Simulation summary

a shorted capacitor of polar (Pca21) HfO2 (001) between Ti-ended TiN(111) electrodes, 8 cation planes thick, rock-salt TiN strained to fit the film, abrupt single-domain model, polarization counted from cubic fluorite, with 1/2 O removed and 1/2 N added for each outermost cation at its top interface, polarized toward the top interface
functional: r2SCAN+rVV10
remark: the same calculation in HSE06 missed its lab check; a band edge is near the Fermi level in r2SCAN+rVV10, so carriers may spill into the film; electrons in the film probably pin an interface's barrier
electron barrier (interface that the polarization points away from): 1.04 eV
electron barrier (interface that the polarization points toward): 0.26 eV
hole barrier (interface that the polarization points away from): 3.89 eV
hole barrier (interface that the polarization points toward): 4.67 eV

a shorted capacitor of polar (Pca21) Hf0.5Zr0.5O2 (001) between Mo(110) electrodes, 8 cation planes thick, ordered alloy, bcc Mo strained to fit the film, abrupt single-domain model, polarization counted from cubic fluorite, with W in place of the metal of the electrode's first plane at its top interface, polarized away from the top interface
functional: RPBE on r2SCAN+rVV10 geometries
remark: the same calculation in HSE06 missed its lab check
electron barrier (interface that the polarization points away from): 1.34 eV
electron barrier (interface that the polarization points toward): 1.42 eV
hole barrier (interface that the polarization points away from): 2.81 eV
hole barrier (interface that the polarization points toward): 2.73 eV